Simulation summary

C on O's site next to Ge on Zr's site in monoclinic ZrO2 [P21/c] was studied in HSE, where its metastable transition level above valence band (+5/+4) equals 0.56 eV, its metastable transition level below conduction band (+5/+4) equals 4.65 eV, its metastable transition level above valence band (+4/+3) equals 2.77 eV, its metastable transition level below conduction band (+4/+3) equals 2.44 eV, its metastable transition level above valence band (+3/+2) equals 2.24 eV and its metastable transition level below conduction band (+3/+2) equals 2.97 eV.
W on the Hf site neighboring a vacant Hf site in HZO [No. 7] (modeled as an ordered alloy) was studied in HSE (remark: the host may rearrange around W_Hf–v_Hf(+1); W_Hf–v_Hf can rearrange into a lower defect; a level of W_Hf–v_Hf may be missing), where its metastable transition level above valence band (+1/0) equals 1.64 eV and its metastable transition level below conduction band (+1/0) equals 3.95 eV.